r2SCAN meta-GGA gives a (101)-oriented tetragonal VRu<sub>3</sub>Ge<sub>2</sub> surface in P4/mmm (slab thickness = 8.5 Å) a magnetic moment of 0.0 μB/atom.
DFT-LDA gives a (101)-oriented tetragonal BaAlSiF surface in P4/nmm (slab thickness = 11.5 Å) (remark: doubtful: it includes the strain energy of another functional's geometry) a surface energy of 0.8 J/m2.